Calculated properties

La7Mg [Fm-3m, cubic], neutral Mg_La defect (next to 12 La), 32-atom cell, Mg-rich by HSE06 (remark: doubtful: it includes the strain energy of another functional's geometry) → defect formation enthalpy ΔHf -0.14 eV